Crystal; Case; Functional; Remark; ⁷¹Ga QCC (C_Q) [MHz]
low-density amorphous InGaZnO₄ (5.53 g/cm³); Ga atom (bonded to 4 O at 1.78 to 1.90 Å), quenched structure 7, no defects; r²SCAN with semicore states; "such values missed their lab check; a learned potential made the glass"; -16.4